rVV10 gives a vanadium dopant on a hafnium site (site 1 of 2) in monoclinic Hf3SnS8 in P2/m (1/6 substitution) a total spin magnetic moment of the cell of 1 Bohr magnetons and a highest spin moment of any atom of 0.880 Bohr magnetons.
EV93 gives a chromium dopant on an iron site (CrFe) in rhombohedral LiLa2FeO6 in R-3 (1/4 substitution) (remark: not the ground state) a total spin magnetic moment of the cell of 9.97 Bohr magnetons and a highest spin moment of any atom of 2.390 Bohr magnetons.
SOGGA11 gives a neutral magnesium monovacancy (VMg) (next to 3 S and 1 Se) in monoclinic Mg2Zn3S4Se in Cm (supercell of 30 atoms) (remark: doubtful) a total spin magnetic moment of the cell of 0.001 Bohr magnetons.
DFT-r2SCAN predicts that a niobium dopant on a magnesium site (NbMg) (site 2 of 2) in trigonal magnesium orthosilicate in P-3m1 (1/12 substitution) has a total spin magnetic moment of the cell of 3 Bohr magnetons and a highest spin moment of any atom of 1.706 Bohr magnetons.
optB88-vdW predicts that a neutral N vacancy (site 1 of 3) in BaFeN3 in P-1 (30-atom cell) (remark: doubtful) has a total spin magnetic moment of the cell of 1.005 Bohr magnetons and a highest spin moment of any atom of 1.192 Bohr magnetons.
DFT-r2SCAN gives a platinum dopant on a mercury site (PtHg) in tiemannite (mercuric selenide) (1/16 substitution) (remark: doubtful: the moment doesn't fit the electron count, so bands are partly filled on this k-mesh) a total spin magnetic moment of the cell of 0.963 Bohr magnetons and a highest spin moment of any atom of 0.378 Bohr magnetons.
TASK gives Fe substituting for B in Mg3BN3 in P4/mmm (1 in 8) a total spin magnetic moment of the cell of 1 Bohr magnetons and a highest spin moment of any atom of 2.762 Bohr magnetons.
AM05 gives a neutral indium monovacancy (VIn) (site 4 of 4) in monoclinic In4GaAs5 in Cm (supercell of 30 atoms) (remark: doubtful) a total spin magnetic moment of the cell of 0.961 Bohr magnetons.
DFT (LDA) gives a cadmium dopant on a manganese site (CdMn) (next to 4 Br and 2 S) in monoclinic MnBiS2Br in C2/m (1/6 substitution) (remark: not the ground state) a total spin magnetic moment of the cell of 25 Bohr magnetons and a highest spin moment of any atom of 4.266 Bohr magnetons.
AM05 gives a silicon dopant on a nickel site (SiNi) in trirutile nickel tantalate (1/4 substitution) a total spin magnetic moment of the cell of 4 Bohr magnetons and a highest spin moment of any atom of 1.317 Bohr magnetons.
DFT-r2SCAN gives a neutral K interstitial in K2ZrF6 in C2/c (54-atom cell) a total spin magnetic moment of the cell of 1 Bohr magnetons and a highest spin moment of any atom of 0.345 Bohr magnetons.
DFT (LDA) gives an arsenic dopant on a tellurium site (AsTe) (site 2 of 3) in monoclinic Cd4HgSe2Te3 in Cm (1/9 substitution) (remark: doubtful) a total spin magnetic moment of the cell of 0.495 Bohr magnetons and a highest spin moment of any atom of 0.049 Bohr magnetons.
r2SCAN+rVV10 predicts that a cobalt dopant on an aluminum site (CoAl) in monoclinic WAlO4 in C2/m (25% Co substitution) (remark: doubtful: the moment doesn't fit the electron count, so bands are partly filled on this k-mesh) has a total spin magnetic moment of the cell of 2.5 Bohr magnetons and a highest spin moment of any atom of 2.392 Bohr magnetons.
DFT-r2SCAN predicts that a neutral chromium monovacancy (VCr) in rhombohedral Nb2CrFe3 in R-3m (supercell of 24 atoms) (remark: doubtful: two programs disagree under PBEsol) has a total spin magnetic moment of the cell of 19.01 Bohr magnetons.
r2SCAN+D3(BJ) gives a phosphorus dopant on a sulfur site (PS) (6-fold site) in orthorhombic RbKAu2S2 in Amm2 (1/8 substitution) a total spin magnetic moment of the cell of 1 Bohr magnetons and a highest spin moment of any atom of 0.358 Bohr magnetons.
DFT (LDA) predicts that Au substituting for Sn in rutile SnO2 in P42/mnm (1 in 8) (remark: doubtful) has a total spin magnetic moment of the cell of 0.469 Bohr magnetons and a highest spin moment of any atom of 0.185 Bohr magnetons.
DFT-r2SCAN predicts that Na substituting for Sn in Sn6SiO8 in I-4m2 (1 in 12) (remark: doubtful: the moment doesn't fit the electron count, so bands are partly filled on this k-mesh) has a total spin magnetic moment of the cell of 0.776 Bohr magnetons and a highest spin moment of any atom of 0.065 Bohr magnetons.
DFT-PBEsol gives a neutral fluorine monovacancy (VF) (site 5 of 6) in a sheet of MnAs2F12 (supercell of 45 atoms) a total spin magnetic moment of the cell of 14 Bohr magnetons and a highest spin moment of any atom of 4.297 Bohr magnetons.
vdW-DF2 gives P substituting for O (site 4 of 4) in SrVSi2O7 in Cmcm (1 in 28) a total spin magnetic moment of the cell of 3 Bohr magnetons and a highest spin moment of any atom of 0.959 Bohr magnetons.
DFT-r2SCAN predicts that a germanium dopant on a nitrogen site (GeN) in tetragonal BeCN2 in I-42d (1/24 substitution) has a total spin magnetic moment of the cell of 1 Bohr magnetons and a highest spin moment of any atom of 0.081 Bohr magnetons.
GAM predicts that a lithium dopant on an aluminum site (LiAl) (site 2 of 2) in rhombohedral aluminium carbide (1/16 substitution) (remark: doubtful: the moment doesn't fit the electron count, so bands are partly filled on this k-mesh) has a total spin magnetic moment of the cell of 0.775 Bohr magnetons and a highest spin moment of any atom of 0.204 Bohr magnetons.
DFT-r2SCAN predicts that Al substituting for W in NiWO4 in P2/c (12.5% Al) (remark: not the ground state; doubtful) has a total spin magnetic moment of the cell of 17 Bohr magnetons.
HISS predicts that a chlorine dopant on an oxygen site (ClO) in tetragonal plutonium oxyfluoride in P4/nmm (1/8 substitution) has a total spin magnetic moment of the cell of 41 Bohr magnetons and a highest spin moment of any atom of 4.402 Bohr magnetons.
PBEsol+D3(BJ) gives a neutral nitrogen monovacancy (VN) in trigonal MgBe2N2 in P-3m1 (supercell of 45 atoms) a total spin magnetic moment of the cell of 1 Bohr magnetons and a highest spin moment of any atom of 0.046 Bohr magnetons.